Mn₂Co₃Si (Cmmm, No. 65), (010) surface, 6.0 Å thick film; GGA-PBEsol; E_surf 2.32 J/m²
LaAuS₂ (Pmma, No. 51), (001) surface, 5.8 Å thick film; HISS; electron affinity χ 2.97 eV
NaTi₅Se₈ (C2/m, No. 12), neutral vacancy on the Se sublattice (V_Se) (site 4 of 4), 28-atom supercell; GFN1-xTB (tight binding); electronic density of states near the Fermi level (within about 0.4 eV) 2.457 states/eV per atom
In₃GaP₃Sb (Amm2, No. 38), (010) surface, 16.7 Å thick film; HSE; calculated min. direct gap 0.765 eV
Fe₅Ge₃ (P6₃/mcm, No. 193), Fe-site Al (Al_Fe) (8-fold site), 1-in-20 replacement; r²SCAN; lattice parameter a 7.082 Å; c 4.839 Å; ⟨d⟩ from the doped site to its 8 NNs 2.525 Å; volume change per atom 1.826 %
HfVGe (P4/nmm, No. 129), (001) surface, 21.6 Å thick film; r²SCAN+SOC; vacuum work function 2.83 eV
MgY₂HfO₆ (P2₁/c, No. 14), (010) surface, 8.5 Å thick film; HSE; calculated min. direct gap 4.502 eV
Zr₃Au (P4/mmm, No. 123), (110) surface, 11.3 Å thick film; GGA-PBEsol; electronic density of states near the Fermi level (within about 0.2 eV) 1.230 states/eV per atom
LaIrRhAs₂ (Cmme, No. 67), As-site P (P_As) (4-fold site), 1-in-12 replacement; optB88-vdW (remark: doubtful: it includes the strain energy of another functional's geometry); energy of substitution -0.66 eV
Hf₃ZrS₂Se₆ (P3m1, No. 156), S-site N (N_S) (site 1 of 2), 1-in-8 replacement; r²SCAN+rVV10 (remark: doubtful); energy of substitution 1.73 eV
Ru₄Co₅ (I4/mmm, No. 139); HSEsol; electronic density of states near the Fermi level (within about 0.4 eV) 0.583 states/eV per atom; DOS spin polarization near EF -13.01 %; maximum local spin moment 2.137 μ_B
InGa₃N₂As₂ (P3m1, No. 156), neutral vacancy on the In sublattice (V_In), pure-element reservoirs, 32-atom supercell; GGA-PBEsol (remark: doubtful); ΔEf -1.50 eV
4Hb-TaS2 (P63/mmc), Gd substituting for Ta (site 2 of 2), 6.25% Gd; rVV10 (remark: doubtful: the cells may be in different spin or electronic states, so their differences needn't come from the stated change); DOS spin polarization near EF 3.04 %; net magnetic moment of the simulation cell (spin only) 6.597 μ_B
Hf₄IrRh₃As₄ (P4̄3m, No. 215); LAK; formation enthalpy -1.01 eV per atom
B2 ScCo, Co-site Al (Al_Co), 1-in-16 replacement; PBEsol+DMFT; largest local d moment surviving at long times in the paramagnet 0.268 μ_B; largest instantaneous d-shell magnetic moment 1.437 μ_B
MnFe₄Ni (Amm2, No. 38); r²SCAN; electronic density of states near the Fermi level (within about 0.2 eV) 0.500 states/eV per atom; DOS spin polarization near EF -42.85 %; maximum local spin moment 3.422 μ_B